Ge4S7Se (space group R3m), on the lattice of Sn4S7Se
functional: HSE06 hybrid DFT
calculated bandgap energy: 1.00 eV

MnRu3O8 (space group C2/m), under biaxial strain of +3% in the (001) plane, other dimensions fixed
functional: DFT (PBE)
remark: doubtful
strain-induced change in total energy: 29.81 meV/atom

ordered HgSe0.4Te0.6 (space group R3m)
functional: DFT (PBEsol)
mean atomic volume: 32.3 A^3/atom

AuMgNa4 (space group I422), +1.5% equibiaxial strain in (110)
functional: DFT (PBEsol)
mean density of states in a window of roughly ±0.2 eV centred on EF: 0.400 states/eV per atom
strain-induced change in total energy: 1.273 meV/atom
average in-plane stress (σxx + σyy)/2 (tensile > 0): 0.636 GPa

ordered SnS0.5Se0.5 (space group Pmn21)
functional: rev-vdW-DF2
calculated bandgap energy: 0.62 eV

TiGe2O6 (space group C2)
functional: DFT (PBEsol)
E_form: -2.15 eV/atom

zinc-blende BP (space group F-43m)
functional: DFT-LDA
static dielectric constant ε0: 9.3
measured: static permittivity 11 (zincblende, 300 K)

ordered Ge0.5Si2.5N4 (space group Pm), -2% equibiaxial strain in (001)
functional: r2SCAN meta-GGA
remark: doubtful
strain-induced change in total energy: 12.96 meV/atom